DFT results

* orthorhombic SrCuMnSe3 in #63, neutral Mn vacancy, 36 atoms/cell: PBEsol+DMFT largest lasting moment of a d shell in the paramagnet 4.171 μB, largest instantaneous moment of a d shell 4.255 μB
* monoclinic Y2AlCo2Ir in #12: PBEsol+DMFT largest lasting moment of a d shell in the paramagnet 0.307 μB, largest instantaneous moment of a d shell 1.459 μB, mass enhancement of the quasiparticles 1.387
* monoclinic Ir2NiGe4 in #12: PBEsol+DMFT largest lasting moment of a d shell in the paramagnet 0.029 μB, largest instantaneous moment of a d shell 0.992 μB, mass enhancement of the quasiparticles 1.038
* chalcopyrite-type CuPN2, Mo atom occupying a P lattice site, 10% Mo substitution: PBEsol+DMFT largest lasting moment of a d shell in the paramagnet 0.889 μB, largest instantaneous moment of a d shell 1.794 μB
* cubic TiCo4Pt in #216: PBEsol+DMFT largest lasting moment of a d shell in the paramagnet 0.712 μB, largest instantaneous moment of a d shell 1.609 μB
* CoTeO3 in Pnma: PBEsol+DMFT (remark: not the ground state) largest lasting moment of a d shell in the paramagnet 2.879 μB, largest instantaneous moment of a d shell 2.902 μB
* trigonal CoPt in #164, (10-10)-oriented surface, film thickness 4.6 Å: PBEsol+DMFT (remark: doubtful: the cells may differ in a second way, such as a distortion that only some of them made, so their differences needn't come from the stated change) largest lasting moment of a d shell in the paramagnet 1.261 μB, largest instantaneous moment of a d shell 1.786 μB, mass enhancement of the quasiparticles 2.755
* MnAgZn in P4/nmm, neutral Mn-on-Zn antisite, 24-atom cell: PBEsol+DMFT largest lasting moment of a d shell in the paramagnet 3.232 μB, largest instantaneous moment of a d shell 3.431 μB
* PtNi2Cu3 in P-6m2, (11-20) surface, 5.2 Å film: PBEsol+DMFT largest lasting moment of a d shell in the paramagnet 0.694 μB, largest instantaneous moment of a d shell 1.022 μB, mass enhancement of the quasiparticles 2.333
* NiGeP3 in Cc, (010) surface, 5.3 Å film: PBEsol+DMFT largest lasting moment of a d shell in the paramagnet 0.084 μB, largest instantaneous moment of a d shell 0.969 μB, mass enhancement of the quasiparticles 1.112
* tetragonal Co6AlGe in #123: PBEsol+DMFT largest lasting moment of a d shell in the paramagnet 1.635 μB, largest instantaneous moment of a d shell 1.872 μB
* A15 V3Pd, As atom occupying a Pd lattice site, 25% As substitution: PBEsol+DMFT largest lasting moment of a d shell in the paramagnet 0.248 μB, largest instantaneous moment of a d shell 1.927 μB
* Sr3CaFe4O12 in P4/mmm, neutral Sr vacancy (site 2 of 3), 40-atom cell: PBEsol+DMFT largest lasting moment of a d shell in the paramagnet 3.506 μB, largest instantaneous moment of a d shell 3.702 μB
* 1T-vanadium ditelluride, Sb atom occupying a vanadium lattice site, site fraction 1/9: PBEsol+DMFT largest lasting moment of a d shell in the paramagnet 1.447 μB, largest instantaneous moment of a d shell 2.284 μB
* rutile VO2 in P42/mnm: PBEsol+DMFT largest lasting moment of a d shell in the paramagnet 0.652 μB, largest instantaneous moment of a d shell 1.573 μB, mass enhancement of the quasiparticles 2.030
* beta-lithium orthotantalate, Pd atom occupying a Li lattice site (site 1 of 3), site fraction 1/12: PBEsol+DMFT largest lasting moment of a d shell in the paramagnet 0.831 μB, largest instantaneous moment of a d shell 0.993 μB
* YScPd2 in P4/mmm: PBEsol+DMFT largest lasting moment of a d shell in the paramagnet 0.000 μB, largest instantaneous moment of a d shell 0.738 μB, mass enhancement of the quasiparticles 1.006
* CuBiMo2O8 in P1, neutral Bi-on-Mo antisite (5-fold site), 36-atom cell: PBEsol+DMFT largest lasting moment of a d shell in the paramagnet 0.868 μB, largest instantaneous moment of a d shell 0.960 μB
* orthorhombic Mn2PAs in #31: PBEsol+DMFT largest lasting moment of a d shell in the paramagnet 1.254 μB, largest instantaneous moment of a d shell 2.226 μB, mass enhancement of the quasiparticles 2.585
* hcp Pd in P63/mmc: PBEsol+DMFT largest lasting moment of a d shell in the paramagnet 0.137 μB, largest instantaneous moment of a d shell 0.732 μB, mass enhancement of the quasiparticles 1.294
* cubic Ir7Co in #225, Rh atom occupying a Co lattice site, site fraction 1/4: PBEsol+DMFT largest lasting moment of a d shell in the paramagnet 0.725 μB, largest instantaneous moment of a d shell 1.644 μB
* rhombohedral W3Mo2 in #166: PBEsol+DMFT largest lasting moment of a d shell in the paramagnet 0.071 μB, largest instantaneous moment of a d shell 1.722 μB, mass enhancement of the quasiparticles 1.040
* trigonal Fe2Si (diiron silicide) in #164, Pt atom occupying a Si lattice site, site fraction 1/12: PBEsol+DMFT largest lasting moment of a d shell in the paramagnet 2.302 μB, largest instantaneous moment of a d shell 2.579 μB
* MnHgTe2 in R-3m, (11-20) surface, 3.8 Å film: PBEsol+DMFT largest lasting moment of a d shell in the paramagnet 4.299 μB, largest instantaneous moment of a d shell 4.354 μB